DFT results

* an antiparallel bilayer of PtSe2 on ZrS2 midway between AbC AcB and AbC BaC stacking, sites lettered from the bottom, anions in capitals, strained to a common lattice: LDA (remark: not checked against measurements) relative stacking energy (AbC AcB set to zero) 24.40 meV per unit cell, spacing of the atomic planes bounding the van der Waals gap 2.964 Å, electrostatic potential of the top vacuum region relative to the bottom one 46.9 mV
* decomposition of chemisorbed or physisorbed NH3 to surface-bound NH2 and H on Ni/Si-terminated NiSi(111): harmonic transition-state theory on rev-vdW-DF2 (remark: this method missed its lab check on barriers) base-10 logarithm of the forward reaction rate constant in s⁻¹ at 200 °C 6.5, base-10 logarithm of the forward reaction rate constant in s⁻¹ at 300 °C 7.5, base-10 logarithm of the forward reaction rate constant in s⁻¹ at 400 °C 8.3, log10 of the reverse reaction rate per site in s⁻¹ at unit coverages and 300 °C 1.8, log10 of the reactive sticking coefficient at 300 °C 0.0
* loss of one N atom from adsorbed CH2N to the Rh(111) surface, leaving CH2* and N*: RPBE//rev-vdW-DF2 (remark: not checked against measurements) reaction energy with each species adsorbed separately 0.08 eV
* H interstitial in amorphous In-Ga-O (In:Ga = 3:1), +1 charge state, OH with O bonded to In×3 (2.15/2.20/2.23 Å), d(H···O) = 1.54 Å to the next O: r2SCAN (remark: a learned potential made the glass; this method's wavenumbers just missed their lab check) harmonic O-H stretching frequency 2851 cm⁻¹, O–H bond length 1.006 Å, Bader net charge on hydrogen 0.64 e
* H at the Σ11 (113)[1-10] symmetric tilt grain boundary in bcc Mo, interstitial, 3.04 solute atoms per nm²: LAK + Landauer transport (remark: the same calculation in r2SCAN missed its lab check on pure metals' clean boundaries; may not be converged) segregation-induced change in GB specific resistance 0.009 fΩ m², specific resistance 0.919 fΩ m², mean probability of electron backscattering at the interface 51.9 %, G/A (Landauer) 0.5651 ×10¹⁵ S/m²
* hydroxylated α-cristobalite SiO2(101) (single silanols, 4.9 OH/nm²), surface O atom (bonded to Si, and to In of the adsorbate; 0.3 Å below the adsorbate-free surface's top heavy atom) beside the adsorbed product of the step O-InMe2* + H2O → O-InMe(OH)* + CH4 (earlier: InMe3 binds at O-H and loses Me as CH4), surface concentration Γ = 0.61 nm⁻²: PBEsol ΔSCF on r²SCAN+rVV10 geometries (remark: its lab check passed, but had no case like this; the product may have lower forms) O 1s core ionization energy (relative to the vacuum level of the surface with no adsorbate, calibrated using one experimental peak) 536.38 eV, ΔBE(O 1s) vs. the substrate peak -1.56 eV
* Si(100)-(2×1), with one Br on each dimer atom, etch step (*Si)2(*SiBr)SiBr + Br2(g) → (*Si)2SiBr2 + *SiBr2 (Br2 breaking the Si-Si dimer bond), 1.18 nm² cell: transition-state theory on RPBE//r²SCAN+rVV10 (remark: r2SCAN+rVV10 missed its lab check on barriers; a lower path may exist) lg(r/s⁻¹) per free surface site at 25 °C, starting from the gas at a pressure of 1 Torr -27.8, lg(r/s⁻¹) per free surface site at 250 °C, starting from the gas at a pressure of 1 Torr -15.0, lg(r/s⁻¹) per free surface site at 600 °C, starting from the gas at a pressure of 1 Torr -8.1
* alpha-Al2O3, complex formed by Mg substituting for Al and interstitial H, charge state +2, C1 symmetry: HSE06 at r²SCAN's lattice H-O bond distance at the defect site 0.991 Å, H...O separation between the hydrogen of the defect and the closest acceptor it points towards 1.698 Å
* gas-phase ion-pair formation e⁻ + GeCl2(NMe2)2 → GeCl(NMe2)2⁺ + Cl⁻ + e⁻: ωB97M-V//ωB97X-D3(BJ) (remark: not checked against measurements) 0 K thermochemical threshold energy 6.94 eV
* amorphous InGaZnO4 with 6.9 OH per nm², Cl atom (in Cl3HOTa; bonded to Ta; accepting an H bond from O; one of 2 alike) of the adsorbed product of the step O-TaCl4* + H2O → O-TaCl3(OH)* + HCl (earlier: TaCl5 binds at O-H and loses Cl as HCl), coverage 0.86 per nm²: r²SCAN on r²SCAN+rVV10 geometries (remark: one small patch, and a learned potential made the glass; the surface is metastable, as it has a lower form; the product may have lower forms) ground-state QTAIM charge of Cl -0.67 e, Cl Bader charge (core-hole state, incl. hole charge) 0.05 e, core-hole-induced increase in the adsorbate's Bader electron count (overestimates CT) 0.21, initial-state ΔBE(Cl 2p3/2) range across like atoms (max − min) 0.07 eV
* 4H-SiC (space group P63mc), O on C's site, in its lowest form at each charge: HSE06 (remark: not checked against measurements) relaxation volume ΔV_rel of the +1 charge state, Fermi energy at the valence band edge 1.2 Å3, trace of the relaxation volume tensor for q = +1, E_F at the CBM 1.6 Å3, change in formation energy per unit tensile biaxial strain in the (001) plane for charge state +1 with the Fermi level at the valence band maximum -108 meV/%, minimum ∂E_form/∂ε over orientations, uniaxial tension along [100] with lateral relaxation, charge state +1, Fermi level at E_v -76 meV/%, formation energy change per unit tensile strain under [100] uniaxial stress, highest value over orientations, q = +1, E_F at the valence band maximum 23 meV/%
* polar orthorhombic (Pca21) Hf0.5Zr0.5O2 with Ge on 6.25% of the cation sites, (111) film at +2% biaxial strain, one quasi-random Hf15Zr15Ge2O64 cell, lowest unconstrained path found for polarization reversal in 32 formula units: PBEsol (remark: not checked against measurements) activation barrier for ferroelectric switching 18.9 meV per formula unit
* amorphous 3:2:1 indium-gallium-zinc oxide, Ga atom (bonded to 4 O; 3.02 Å from the defect) at an O vacancy (charge +2; the missing O was bonded to 2 In and 1 Ga; nearest metals In at 2.0 Å, In at 2.4 Å, Ga at 2.6 Å, Ga at 3.0 Å and Ga at 3.4 Å): r2SCAN (remark: not checked against measurements; a learned potential made the glass; without the cell's charged background, about 0.2 eV higher per unit of positive charge; with the core hole its sign may differ) initial-state Ga 1s core-level binding energy shift relative to the Ga average in the defect-free film -0.12 eV, initial-state Ga 1s core-level shift (CLS) from the same atom's binding energy in the pristine structure -0.09 eV
* amorphous 3:1:2 indium-gallium-zinc oxide, Zn atom (bonded to 5 O at 1.96 to 2.21 Å), undefected host, quenched structure no. 6: r2SCAN (remark: such values missed their lab check; a learned potential made the glass) nuclear quadrupole coupling constant C_Q of ⁶⁷Zn -18.4 MHz, quadrupolar asymmetry parameter η_Q 0.38
* clean (0001) surface of ruthenium, MoO2Cl2 adsorbed on a full inhibitor layer of aniline (bound by aniline → C6H6N* + ½ H2; 1.9 per nm²), 1.57 nm² surface unit cell: rev-vdW-DF2//r²SCAN+rVV10 (remark: not checked against measurements) adsorption energy for molecular (undissociated) adsorption, negative if favorable -2.72 eV
* gaseous Ti(SiH3)(OMe)3, name: trimethoxo(silyl)titanium: ωB97M-V//ωB97X-D3(BJ) (remark: not checked against measurements) vertical ionisation energy (VIE) 8.58 eV, adiabatic ionization energy (rearranged cation) 6.14 eV, adiabatic electron affinity E_ea 1.02 eV, vertical photodetachment energy of the anion 1.84 eV
* third intermediate in the aqueous cleavage of the Si-N bond of SiF3-N(SiH3)2 (a cluster model of silicon nitride) by HF2⁻, 3 further explicit waters, etchant at 1 mol/L, associative path; at this point: adduct: ωB97M-V/SMD//B3LYP-D4 Wiberg bond index of the Si–N bond to the leaving group 0.41, partial charge on the central Si from IAO population analysis 1.98 e, q_IAO(leaving N) -1.10 e
* β-Si3N4 (space group P63/m), O on N's site next to Si on N's site, charge -2, on the N site with 3 Si at 1.73 to 1.74 Å, atom: N with 3 Si at 1.68 to 1.90 Å, 2.4 Å from the defect: r2SCAN N Bader charge q (ground state) -2.28 e, defect-induced change in the Bader charge on nitrogen 0.03 e
* reaction Al(CH3)2* + RuF5* → Al(CH3)2F* + RuF4* on the Al-terminated RuAl(100) surface: r²SCAN+rVV10//rev-vdW-DF2 (remark: this method puts whole depositions too far uphill) reaction energy with each species adsorbed separately -2.81 eV
* AlCl3 adsorbate on a hydroxylated monoclinic HfO2(001) surface with a bridging OH coverage of 7.6 per nm², adsorbed without dissociation, 0.95/nm²: RPBE-D3//r²SCAN+rVV10 (remark: not checked against measurements; counts from the monomer, though the vapour can be largely dimers; at best metastable, as a reacted form is lower in r2SCAN+rVV10) adsorption energy, negative when adsorption is favourable -2.29 eV
* amorphous AlN, reaction Al-N + H2O → Al-OH + H-N of one molecule with one Al-N bond, at one 1.83 Å bond picked as typical, with the attacked Al bonded to 4 N, and the leaving N to 4 Al at angles of 104°, 108° and 114° to the bond: rev-vdW-DF2 on r²SCAN+rVV10 geometries (remark: the same calculation in r2SCAN+rVV10 missed its lab check on reaction energies; a learned potential made the glass; other bonds change too; the search is unsure in glasses with a metal; the molecule falls apart with no barrier; the attacked bond doesn't fully break) ΔE_rxn (vs. free molecule + empty glass, negative = favourable) 2.01 eV
* F-doped amorphous In-Ga-O (one F_O, In:Ga = 2:1), site: O, original coordination: 2 Ga (1.85, 1.87 Å) + 1 In (2.30 Å), Fermi level: CBM, reference states: ½F2 and ½O2: HSE06 (remark: a learned potential made the glass; not checked against measurements; one site in one model; may include the glass's own relaxation) defect formation energy E^f[X^q] for q = +1 -1.13 eV, defect formation energy E^f[X^q] for q = -1 1.42 eV
* Al7BN8 (space group No. 8), Hf substituting for B, alloy with an ordered atomic arrangement: r²SCAN with HSE06 band edges (remark: a further charge may be stable; this method missed its lab check) highest stable defect charge state 1 e, lowest stable charge state 0.00 e
* gas-phase dissociative ionization e⁻ + IrCp(thf) → Ir(thf)⁺ (rearranged) + Cp + 2 e⁻, thf: tetrahydrofuran: ωB97M-V//ωB97X-D3(BJ) (remark: not checked against measurements; a ground state's spin is unsure) 0 K thermochemical threshold energy 8.86 eV